First-principles data

* gas-phase dissociative ionization e⁻ + InMe2(hfac) → InMe2⁺ + hfac + 2 e⁻, hfac: hexafluoroacetylacetonato: ωB97M-V//ωB97X-D3(BJ) (remark: not checked against measurements) thermodynamic threshold energy at 0 K 10.26 eV
* bond cleavage in isolated ZnH(NH₂)⁻ giving ZnH + NH₂⁻: ωB97M-V//ωB97X-D3(BJ) (remark: not checked against measurements; more diffuse functions might bind the anion more; the ion is at best metastable) 0 K dissociation energy 2.53 eV
* wurtzite-type CoO(0001) surface with a bridging OH coverage of 5.7 nm⁻² (model of the native oxide of Co), reaction OH* + BuPO3H2 → O2P(OH)Bu* + H2O (BuPO3H2 = butylphosphonic acid), cell footprint 1.40 nm², gas pressure set to 10 Pa: transition-state theory on optB88-vdW//r2SCAN+rVV10 (remark: r2SCAN+rVV10 missed its lab check on sticking probabilities; an upper limit; no saddle was found; this method nearly closes the oxide's gap; with estimated vibrations) lg of the reactive collision probability at the surface at 250 °C 0.0
* P(CH3)3 adsorbed on Al-terminated θ-CuAl2(001) precovered with 10.9 Al per nm², in-plane cell area 1.46 nm²: RPBE//rev-vdW-DF2 (remark: the same calculation in rev-vdW-DF2 missed its lab check on clean surfaces) binding energy to the surface (negative if bound) -0.65 eV, ΔΔE_ads vs. clean surface (positive = weaker binding) -0.15 eV
* Ru(0001), with a quarter layer of O in hcp hollows (2×2), reaction MoO2Cl2 → MoOCl2* + O*, 1.01 nm² cell: optB88-vdW//r2SCAN+rVV10 (remark: r2SCAN+rVV10 missed its lab check on barriers; a higher saddle may lie on the way) activation barrier from the adsorbed state 0.62 eV, TS energy relative to separated reactants -1.39 eV
* one oxygen atom per cell adsorbed on CsCl-type IrAl(110), in-plane cell area 101 Å²: r2SCAN meta-GGA mean Al–O bond distance across the interface between added atoms and substrate 1.82 angstrom, mean Ir–O bond distance across the interface between added atoms and substrate 2.21 angstrom
* electron-induced loss of a singly charged fluorine cation from gas-phase TiOF₂ leaving neutral TiOF and 2 free electrons: r2SCAN-D4//ωB97X-D3(BJ) (remark: not checked against measurements; an electronic state is unsure) thermodynamic threshold energy at 0 K 24.00 eV
* monoclinic HfO₂ (No. 14), substitutional Al on the Hf site paired with substitutional N on the O site, charge +1, spin 1/2, on the O site with 3 Hf at a mean 2.08 Å, about C1 symmetry, nucleus: Hf with 7 O at 2.03 to 2.27 Å, 4.38 Å from the atom with the most spin: r2SCAN on HSE06 geometries (remark: this charge is never the stable one) spin density integrated over the atom's Voronoi cell 0.003 electrons
* monoclinic P21/c phase of HfO₂ with 1.56% uncompensated vacancies on the O sublattice, constrained to polar-phase (111) (ε_biaxial = -2%), own most stable orientation, Hf₃₂O₆₃ per cell: DFT-LDA (remark: not checked against measurements; the monoclinic phase is strongly distorted) computed band gap (counting any defect levels) 1.74 eV
* CoH on Co(0001): RPBE//rev-vdW-DF2 (remark: the same calculation in rev-vdW-DF2 missed its lab check; some starts fell apart, so it may be short-lived) formation energy relative to Co(s) and H₂(g) 0.85 eV
* a-In–Ga–Zn–O with cation ratio In:Ga:Zn = 5:1:3, O atom (bonded to 2 In, 1 Ga and 1 Zn; 2.76 Å from the defect) at an O vacancy (charge +2; the missing O was bonded to 2 In and 1 Zn; nearest metals Zn at 2.2 Å, In at 2.3 Å, In at 2.7 Å, Zn at 3.2 Å and In at 3.3 Å): r2SCAN meta-GGA (remark: such values missed their lab check; a learned potential made the glass) electric quadrupole coupling constant C_Q of the O-17 nucleus -1.74 MHz, electric field gradient asymmetry parameter 0.64
* gallium arsenide (GaAs), substitutional P on the As site: r2SCAN with HSE06 band edges only thermodynamically stable charge state 0.00 e
* zinc-blende AlP (No. 216), substitutional C on the Al site, charge state +1, free-carrier scattering neglected: PBEsol (partly with r2SCAN force constants) + T-matrix and Boltzmann transport (remark: the same calculation in r2SCAN missed its lab check on dopants that give free carriers; the defect's scattering is probably a little low) defect density required to reduce the lattice thermal conductivity by 10% at 300 K 1.5e+19 per cm³, defect density required to reduce the lattice thermal conductivity by 50% at 300 K 2.6e+20 per cm³
* a-SiO₂ with a surface OH coverage of 4.1 per nm², HfCl4 adsorbed on a full inhibitor layer of butanoic acid (bound by nPrCOOH + OH* → C4H7O2* + H2O; 3.4 per nm²), less one molecule per cell,, A = 1.45 nm² per cell: transition-state theory on optB88-vdW//r2SCAN+rVV10 (remark: not checked against measurements; one patch of a glass that a learned potential made; the slab has a lower form; with estimated vibrations) Arrhenius activation energy for molecular desorption (250 °C) 1.83 eV, log10 of the molecular desorption rate constant in s⁻¹ at 150 °C -3.8, log10 of the molecular desorption rate constant in s⁻¹ at 250 °C 0.3, log10 of the molecular desorption rate constant in s⁻¹ at 350 °C 3.2
* lithium zirconium selenide (LiZrSe₂) (No. 164), DFT-r2SCAN optimised crystal structure: r2SCAN + spin-orbit coupling + Boltzmann transport with a constant mean free path (remark: the same calculation in r2SCAN missed its lab check; the lattice has imaginary phonons at 295 K in one or more functionals; so anisotropic that a polycrystal's value can lie far from the mean) apparent Hall density at T = 295 K based on the magnitude of the average R_H 2.29 ×10²² cm⁻³, Hall mobility μ_H at 295 K per nanometer of mean free path 1.54 cm² V⁻¹ s⁻¹
* BPSG with an atomic ratio B:P:Si = 3:2:14 (modeled as Si₂₈B₆P₄O₇₅), reaction B-O + HCl → B-Cl + H-O of one molecule with one B-O bond, mean from a sample of 3 typical bonds: rev-vdW-DF2 on r2SCAN+rVV10 geometries (remark: the same calculation in r2SCAN+rVV10 missed its lab check on reaction energies; the glass is a bond-switching model; at some sites the attacked bond doesn't fully break) product-state energy with the free molecule plus empty glass as the zero of energy (negative = more stable) 0.54 eV